{"formula": "bare Ge(100) slab with p(2×2) dimer buckling", "case": "surface Ge atom (bonded to 3 Ge, and to C of the adsorbate; 0.3 Å below the adsorbate-free surface's top heavy atom; Ge-Ge 2.50 to 2.63 Å, Ge-adsorbate C 1.98 Å) beside the adsorbed product of the step ZnEt* → Zn* + Et* (earlier: ZnEt2 dissociates at its bond to Et), surface coverage 0.78 nm⁻²", "xc": "r2SCAN ΔSCF on r2SCAN+rVV10 geometries", "remark": "its lab check passed, but had no case like this; a 3p hole stands in for the 3d one; the product may have lower forms", "EB(Ge 3d5/2) (adsorbate-free surface E_vac = 0, calibrated to one experimental line) [eV]": 33.89, "Ge 3d5/2 BE shift from the substrate signal [eV]": 0.09, "initial-state part of BE(Ge 3d5/2) − BE(substrate Ge 3d5/2) [eV]": 0.04, "core-hole screening contribution to the Ge 3d5/2 BE shift relative to the substrate signal [eV]": 0.05}